DFT results

Compound & Space group & System & Method & Remark & Result \\
\hline
first intermediate in the aqueous cleavage of the Si-Si bond of Si(OH)-Si at a corner of a ten-atom cage cut from silicon and capped with H, as on a (111) face (a cluster model of silicon) by HF & - & 3 further explicit waters, etchant at 1 mol/L, associative path; at this point: adduct & ωB97M-V/SMD//B3LYP-D4 & - & WBI of the Si–Si bond to the leaving group 0.77; IAO partial charge of the central Si 0.78 e; q_IAO(leaving Si) 0.04 e; Wiberg bond index of the newly formed Si–F bond 0.33 \\
bare Mo(110) & - & hexafluoroacetylacetone (enol) adsorbed, 1.12 nm² cell & RPBE//r2SCAN+rVV10 & not checked against measurements & adsorption energy for molecular (undissociated) adsorption, negative if favorable -1.05 eV \\
aqueous-phase reaction of NH2O⁻ with SiH(SiH3)2-SiH3 (Si cluster model) that breaks the Si-Si bond & - & associative attack at 1 molar etchant, with 3 more water molecules included explicitly & r2SCAN-D4/SMD//B3LYP-D4 & this method missed its lab check; no saddle was found, so a constrained structure stands in for it & G_rel of the second TS (Si–Si bond rupture, 25 °C, zero at the isolated reactants) 69.1 kJ/mol \\
an O vacancy near the interface of Al2O3 on 4H-SiC(0001) & - & 0.8 Å into the amorphous Al2O3 from interface 1, the Si face, (0001), of 4H-SiC against Al2O3, at a site bonded to 1 Al + 1 Si & HISS & one site in one model; a metastable level in HSE06; a lower structure may be missing; the same calculation in HSE06 missed its lab check & Et − Ev (+2/+1), 4H-SiC 1.58 eV \\
amorphous HfO2 and amorphous SiO2 between TiN(001) electrodes with 1.7 more O per nm² & - & Ti atom (bonded to 1 O at 2.02 Å and 5 N at 2.03 to 2.22 Å; bonded to the added O; in the electrode's outer plane against the amorphous HfO2) at interstitial O (2.0 Å into the amorphous HfO2 from the electrode's outer plane) in a stack & r2SCAN ΔSCF & atoms' shifts narrowly missed their lab check; one small model of the interface; includes a wider rearrangement of the stack; atoms move off their sites & Ti 2p3/2 binding energy relative to the Fermi level, calibrated to one measured line 455.65 eV; Ti 2p XPS peak shift on the binding-energy scale, measured from the mean position inside the defect-free electrode 0.52 eV \\
hydroxylated m-ZrO2(-111) with 4.5 bridging OH/nm² & - & reaction HfCp(OMe)3 → Hf(C5H5)(OMe)2* + OMe* (with one of the surface's OH pulled off it and onto the Hf; HfCp(OMe)3 = (cyclopentadienyl)trimethoxohafnium), 1.33 nm² surface unit cell & HSE06-D3(BJ)//r2SCAN+rVV10 & not checked against measurements; the product is barely a minimum & reaction energy to the adsorbed products, relative to the separated reactants -2.59 eV \\
substitutional N at the O site in a-InGaZnO with In:Ga:Zn = 1:1:4 & - & O site, d(O–Zn) = 1.91, 1.95, 1.96 Å and d(O–In) = 2.18 Å in the defect-free cell & r2SCAN & a learned potential made the glass; not checked against measurements, and a related check on crystals missed; a single hole may be bound too weakly; one site in one model & donor ionization energy (+1/0) 0.97 eV; (+1/0) charge transition level above the VBM 0.25 eV \\
Nb grown pseudomorphically on Ru(0001) & - & - & r2SCAN+rVV10 & - & minimum principal heteroepitaxial strain from its own bcc (110) lattice (positive for tension) -18.1 %; first principal misfit strain (the higher of the two), film vs own bcc (110), positive for stretching 0.3 %; coherency strain relative to fcc (111) with the same volume per atom (tensile positive) -8.1 % \\
clean tungsten (110) surface & - & bis(ethylcyclopentadienyl)ruthenium adsorbed on a full inhibitor layer of ethanol (bound by EtOH → C2H5O* + ½ H2; 6.7 per nm²), less one molecule per cell,, at a gas pressure of 10 Pa, in a 1.48 nm² simulation cell & transition-state theory on rev-vdW-DF2//r2SCAN+rVV10 & not checked against measurements; the reference layer relaxed to a lower form; with estimated vibrations & log₁₀ of the equilibrium fractional surface coverage of the undissociated molecule at 250 °C, reactions excluded -10.4 \\
a-Si3N4 with 4.3 NH2 and 4.3 NH groups per nm² after chemisorption of Mo(cht)(CO)3 as Mo(cht)(CO)2* with loss of CO & - & reaction Mo(cht)(CO)2* + H2 → MoH(CO)2(cht·H)*, at a gas pressure of 10 Pa, in a 1.16 nm² simulation cell & transition-state theory on rev-vdW-DF2//r2SCAN+rVV10 & not checked against measurements; a lower path may exist; its edge-sharing tetrahedra may be unusually reactive; one patch of a glass that a learned potential made; the product can fall back, so it assumes a further step that takes 1 s; the slab has a lower form & log₁₀ of the net reaction rate per surface site (s⁻¹) at 150 °C, side reactions ignored -17.7; log₁₀ of the net reaction rate per surface site (s⁻¹) at 250 °C, side reactions ignored -16.4; log₁₀ of the net reaction rate per surface site (s⁻¹) at 350 °C, side reactions ignored -15.5; log₁₀ of the net reaction rate per surface site (s⁻¹) at 450 °C, side reactions ignored -14.9 \\
Gd-doped tetragonal (P42/nmc) ZrO2 with Gd on 6.25% of cation sites and compensating vacancies on 1.56% of O sites & - & epitaxially strained to the (111) plane of the polar phase at +3% biaxial strain, in its own lowest-energy orientation, single Zr30Gd2O63 SQS & PBEsol & the same calculation in r2SCAN+rVV10 missed its lab check; the tetragonal cell is distorted, and is tetragonal only on average & mean strain-clamped static permittivity, electronic plus ionic 45.7; static ε^S33 in the film frame, fourfold axis at ~55° to the film normal 27.5; lowest principal static dielectric constant at constant strain 22.1; intermediate principal static dielectric constant at constant strain 39.3; highest principal static relative permittivity at constant strain 75.8 \\
diamond cubic Si & Fd-3m & B–C complex (B_Si–C_i), charge +1, atom: Si with 1 C at 2.05 Å, 3 Si at 2.35 to 2.40 Å and 1 B at 2.65 Å, 2.0 Å from the defect & HSE06 ΔSCF on r2SCAN geometries & such values missed their lab check; one k-point can split like atoms by about 0.3 eV; the frozen core may make Si's shifts 10 to 20% too large & ΔEB(Si 2p) relative to the perfect crystal 1.15 eV \\
gaseous SbMe2 & - & name: dimethylantimony & ωB97M-V without VV10//ωB97X-D3(BJ) & - & dipole moment 0.74 D \\
cluster of 3 Ni atoms on the bare monoclinic HfO2(-111) surface & - & most stable horizontal arrangement & r2SCAN+rVV10 & - & d_min(Ni-Ni) in the cluster 2.35 Å; distance to the nearest surface O atom 1.95 Å; cluster net charge from Bader analysis 0.30 e; net spin magnetisation of the cluster by Hirshfeld partitioning 2.1 μ_B; adhesion energy relative to the free cluster frozen in its supported geometry (positive = bound) 5.13 eV \\
aqueous-phase addition reaction [WO2F4]²⁻ + HF → [WOF5(OH)]²⁻ & - & - & ωB97M-V/SMD//B3LYP-D4 with 12 explicit outer waters plus a DLPNO-CCSD(T) correction found without them & not checked against measurements, and ωB97M-V/SMD's mean absolute error on binding constants is 1.8 log units & log10(Keq) at T = 25 °C -12.0 \\
an extra Pd atom in amorphous TiN & - & relaxed from the largest voids, mean over sites & r2SCAN & a learned potential made the glass & Bader charge of Pd at its equilibrium site -0.54 e; Bader volume of Pd at rest 18.8 Å³; local magnetic moment of Pd in the relaxed position 0.0 μ_B; nearest-neighbor distance of Pd in the relaxed structure 2.21 Å \\
Si nitride Si-N scission by HF (Si(NH2)F2-N(SiH3)2 cluster, aqueous phase) & - & associative attack at 1 molar etchant, with 3 more water molecules included explicitly & PBE0-D3(BJ)/SMD//B3LYP-D4 & this method missed its lab check & ΔG(separated reactants → reactant complex) at 25 °C 24.5 kJ/mol; first transition-state Gibbs energy referenced to infinitely separated reactants (silicon–fluorine bond formation and 4 hydrogen transfers, 25 °C) 39.7 kJ/mol; relative Gibbs energy of intermediate 1 (adduct, 25 °C, separated reactants = 0) -31.0 kJ/mol; free energy of the second transition state (formation of the Si–O bond) relative to the isolated reactants at 25 °C -15.6 kJ/mol; Gibbs free energy of the second intermediate (adduct) relative to the separated reactants at 25 °C -35.0 kJ/mol; Gibbs free energy of TS3 (3 H transfers) relative to the separated reactants at 25 °C -7.0 kJ/mol \\
V_O defect in amorphous In-Ga-Zn oxide, In/Ga/Zn = 2/3/1 & - & mean over samples & r2SCAN & a learned potential made the glass; not checked against measurements & long-range migration enthalpy Em from the ground-state site, q = +2 1.57 eV \\
elementary step BH2F* + * → BH2* + F* on Ru(0001) & - & - & rev-vdW-DF2 & not checked against measurements; a bond is so stretched that an adsorbate may be little more than its pieces & reaction energy with each species adsorbed separately 0.94 eV \\
amorphous In2O3 & - & In atom (neighbours O at 2.13, 2.13, 2.13, 2.15 and 2.21 Å; nearest metal In at 3.16 Å; 2.47 Å from the defect) at an O vacancy (charge +2; the missing O was bonded to 3 In; nearest metals In at 2.5 Å, In at 2.9 Å, In at 3.2 Å, In at 3.6 Å and In at 3.8 Å) & LAK on r2SCAN geometries & such values missed their lab check, which had only other elements; a learned potential made the glass; includes a lasting rearrangement of the glass & ¹¹⁵In nuclear quadrupole coupling constant (C_Q) 277 MHz; quadrupolar asymmetry parameter ηQ 0.34 \\
zinc-blende InP & - & C on the In site (C_In) & r2SCAN+rVV10 with HSE06 band edges & this method missed its lab check & q_max (stable charge states) 1 e; minimum stable charge q_min -1 e \\
SiOCH model surface of methylated a-SiO2 (2.8 Si-CH3/nm², 1.4 OH/nm²) & - & tricarbonyl(trimethylenemethane)ruthenium adsorbed on a full inhibitor layer of pivalic acid (bound by tBuCOOH + OH* → C5H9O2* + H2O; 0.7 per nm²), at a gas pressure of 10 Pa, in a 1.45 nm² simulation cell & transition-state theory on r2SCAN+rVV10 & not checked against measurements; one patch of a glass that a learned potential made; the slab may have a lower form; with estimated vibrations & log₁₀ of the equilibrium fractional surface coverage of the undissociated molecule at 250 °C, reactions excluded -9.1 \\
Ir(111), with a quarter layer of O in fcc hollows (2×2) & - & F atom (in CF; bonded to C) of reacted CF2 (split into CF (on Ir and O) and F (on Ir)), coverage 0.98 per nm² & r2SCAN ΔSCF on r2SCAN+rVV10 geometries & its lab check passed, but had no case like this; other products may be lower & F 1s binding energy (referenced to the Fermi level, calibrated to one measured line) 685.99 eV \\
gas-phase ion-pair formation e⁻ + Ni(EtCp) → Ni⁺ + EtCp⁻ + e⁻ & - & - & ωB97M-V//ωB97X-D3(BJ) & not checked against measurements; unsure, as CCSD(T) disagrees & thermochemical onset at 0 K 8.64 eV \\